Computed values

Compound & Space group & Case & Functional & Remark & Conduction-band effective mass [m0] \\
\hline
monoclinic C7H3BrN4 & P21, no. 4 & at 1.5 GPa & r²SCAN+D3(BJ) & - & 3.06 \\
triclinic C8H8OS2 & P-1, no. 2 & +1.5% (001) biaxial strain, out-of-plane dimension fixed & LDA & - & 5.30 \\
C2H6Zn & P21/c & at 1 GPa & r²SCAN+D3(BJ) & doubtful & 1.78 \\
triclinic GaSe2 & P1, no. 1 & ε = +2.4% along [100], all other strain components zero & SCAN & - & 0.25 \\
K3MnCl5 & I4/mcm & - & HISS & - & 0.44 \\
monoclinic C4H6N6Se3 & C2/c, no. 15 & - & r²SCAN+rVV10 & doubtful & 5.87 \\
orthorhombic BaCaZr2O6 & Amm2, no. 38 & - & GGA-PBEsol & - & 0.74 \\
cubic K3SeO4F & P-43m, no. 215 & in the unit cell of K3TeO4F & HSEsol & - & 0.56 \\
hexagonal LiAgC2 & P-6m2, no. 187 & - & r²SCAN & - & 0.33 \\
monoclinic Pb4CdS2Te3 & Cm, no. 8 & at 2 GPa & GGA-PBEsol & doubtful: the gap is so narrow that the bands may be inverted & 0.19 \\
tetragonal AgCuAl2S4 & I-42m, no. 121 & - & SCAN & - & 0.24 \\
C6H12Se2 & P-1 & at 1 GPa & r²SCAN+D3(BJ) & - & 2.32 \\
cubic Bi12HfO20 & I23, no. 197 & - & r²SCAN & - & 0.54 \\
monoclinic Ge4Se3Te & Pm, no. 6 & - & LDA & - & 0.22 \\
CsSrH3 & Pm-3m & - & r²SCAN & - & 0.47 \\
ScAlCl6 & - & ultrathin sheet, under an in-plane biaxial strain of +3% & SCAN & - & 1.91 \\
triclinic C10H15N3S8 & P1, no. 1 & - & HSE06+D3 & doubtful & 3.07 \\
GdAgOSe & P4/nmm & - & PBEsol+SOC & - & 0.19 \\
triclinic CaNbVO6 & P-1, no. 2 & P-1 ordering, 67% unlike pairs & GGA-PBEsol & doubtful & 1.88 \\
monoclinic ScAg2SbS4 & P2/m, no. 10 & - & AK13 & doubtful & 0.25 \\
monoclinic CsBi4Te6 & C2/m, no. 12 & +2% isotropic strain within the (100) plane & HSE & - & 0.37 \\
monoclinic MgPb3S4 & C2/m, no. 12 & -1% isotropic strain within the (001) plane & r²SCAN & - & 0.26 \\
monoclinic C4H4Cl2HgN2O & P21/c, no. 14 & at 1.5 GPa & HSE06+D3 & - & 1.78 \\
rhombohedral MgSc2GeO6 & R3, no. 146 & - & MS0 & - & 0.74 \\